Simulation summary

[HISS + transition-state theory with a kT/h prefactor] Si dangling bond back-bonded to three Si atoms near the HfO2/Si(001) interface, 0.7 Å into the Si from interface 2, the lower (001) face of Si against HfO2, total charge 0, reaction: Si-H + H′2 → Si-H′ + HH′ (remark: one path at one site in one model; the same calculation in HSE06 missed its lab check): log10(kf/s⁻¹) with zero-point energy correction at 125 °C = -9.7, log10(kf/s⁻¹) with zero-point energy correction at 400 °C = -0.2, decadic logarithm of the ZPVE-corrected rate constant of the reverse reaction in s⁻¹ at 125 °C = -4.4, decadic logarithm of the ZPVE-corrected rate constant of the reverse reaction in s⁻¹ at 400 °C = 2.9
[r2SCAN + transition-state theory with a kT/h prefactor] threefold-coordinated Si atom bonded to two Si and one O, close to the Al2O3/Si(001) interface, 0.6 Å into the Si from interface 2, the lower (001) face of Si against Al2O3, total charge 0, reaction: Si• + HF → Si-F + H (remark: one path at one site in one model; the released atom ends up bonded, not free; an end point may not be fully relaxed; more than one step, with one saddle converged; the path dips below its start; not checked against measurements): log10(kf/s⁻¹) with zero-point energy correction at 125 °C = 2.4, log10(kf/s⁻¹) with zero-point energy correction at 400 °C = 6.9
[HISS + transition-state theory with a kT/h prefactor] Si dangling bond backed by two Si and one Ge near the SiO2/Si0.75Ge0.25(110) interface, with the Si0.75Ge0.25 strained to Si, 0.8 Å into the Si0.75Ge0.25 from interface 2, total charge 0, reaction: Si-H → bare Si + H in a nearby bond (remark: one path at one site in one model; more than one step, with one saddle converged; the same calculation in HSE06 missed its lab check): log10(kf/s⁻¹) with zero-point energy correction at 125 °C = -24.3, log10(kf/s⁻¹) with zero-point energy correction at 400 °C = -8.9
[r2SCAN+rVV10 + transition-state theory with a kT/h prefactor] threefold-coordinated As with a dangling bond, bonded to one As, one Ga and one In, near the interface of Al2O3 on the As-terminated In0.5Ga0.5As(001) surface, 1.3 Å into the In0.5Ga0.5As from interface 1, the upper As-terminated (001) face of In0.5Ga0.5As against Al2O3, total charge 0, reaction: among the atoms of As-H + HCl, a step that breaks As-H and As-H and forms H-H (remark: one path at one site in one model; a more direct path may be much lower; not checked against measurements): log10(kf/s⁻¹) with zero-point energy correction at 125 °C = -9.4, log10(kf/s⁻¹) with zero-point energy correction at 400 °C = 0.0, decadic logarithm of the ZPVE-corrected rate constant of the reverse reaction in s⁻¹ at 125 °C = -0.4, decadic logarithm of the ZPVE-corrected rate constant of the reverse reaction in s⁻¹ at 400 °C = 5.3
[HISS + transition-state theory with a kT/h prefactor] arsenic dangling bond backed by two Ga atoms and one As atom, near an Al2O3/GaAs(001) (As-terminated) interface, 1.6 Å into the GaAs from interface 2, the lower As-terminated (001) face of GaAs against Al2O3, total charge +1, reaction: As-H + H in a bond of the channel → bare As + H2 (remark: one path at one site in one model; a route with other bond changes is lower; the bonds that change differ from those named; an end point may not be fully relaxed; not checked against measurements): log10(kf/s⁻¹) with zero-point energy correction at 125 °C = -16.5, log10(kf/s⁻¹) with zero-point energy correction at 400 °C = -4.3, decadic logarithm of the ZPVE-corrected rate constant of the reverse reaction in s⁻¹ at 125 °C = 1.4, decadic logarithm of the ZPVE-corrected rate constant of the reverse reaction in s⁻¹ at 400 °C = 6.3
[HISS + transition-state theory with a kT/h prefactor] interface model 2 of SiO2 on Si(001), Si dangling bond (backed by three Si, a model of the Pb1 centre) near the interface, 1.1 Å into the Si from interface 2, total charge 0, reaction: Si• + HF → Si-F + H (remark: one path at one site in one model; the released atom ends up bonded, not free; an end point may not be fully relaxed; not checked against measurements): log10(kf/s⁻¹) with zero-point energy correction at 125 °C = -3.4, log10(kf/s⁻¹) with zero-point energy correction at 400 °C = 3.5
[HSE06 + transition-state theory with a kT/h prefactor] Si dangling bond back-bonded to three Si atoms near the HfSiO4/Si(001) interface, 0.5 Å into the Si from interface 2, the lower (001) face of Si against HfSiO4, total charge 0, reaction: Si-H → H in one of that atom's back bonds (remark: one path at one site in one model; this method missed its lab check): log10(kf/s⁻¹) with zero-point energy correction at 125 °C = -7.6, log10(kf/s⁻¹) with zero-point energy correction at 400 °C = 1.0
[RPBE + transition-state theory with a kT/h prefactor] N dangling bond (backed by three Si) near the interface of Si3N4 on Si(111), 5.2 Å into the amorphous Si3N4 from interface 1, total charge 0, reaction: N-H + H′2 → N-H′ + HH′ (remark: one path at one site in one model; not checked against measurements): log10(kf/s⁻¹) with zero-point energy correction at 125 °C = -4.0, log10(kf/s⁻¹) with zero-point energy correction at 400 °C = 3.1, decadic logarithm of the ZPVE-corrected rate constant of the reverse reaction in s⁻¹ at 125 °C = -4.1, decadic logarithm of the ZPVE-corrected rate constant of the reverse reaction in s⁻¹ at 400 °C = 3.1
[r2SCAN+rVV10 + transition-state theory with a kT/h prefactor] regular Al-O bond near the interface of Al2SiO5 on GaN(0001), 1.1 Å into the amorphous Al2SiO5 from interface 2, the N face, (000-1), of GaN against Al2SiO5, total charge 0, reaction: Al-O + H2 → Al-H + H-O (remark: one path at one site in one model; the bonds that change differ from those named; not checked against measurements): log10(kf/s⁻¹) with zero-point energy correction at 125 °C = -3.6, log10(kf/s⁻¹) with zero-point energy correction at 400 °C = 3.4
[r2SCAN+rVV10 + transition-state theory with a kT/h prefactor] O vacancy near the interface of SiO2 on the polar faces of 4H-SiC, 3.1 Å into the amorphous SiO2 from interface 1, the Si face, (0001), of 4H-SiC against SiO2, total charge 0, reaction: Si-Si + NH3 → Si-NH2 + H-Si (remark: one path at one site in one model; the bonds that change differ from those named; an end point may not be fully relaxed; the reactants have a lower arrangement; not checked against measurements): log10(kf/s⁻¹) with zero-point energy correction at 125 °C = -0.2, log10(kf/s⁻¹) with zero-point energy correction at 400 °C = 5.4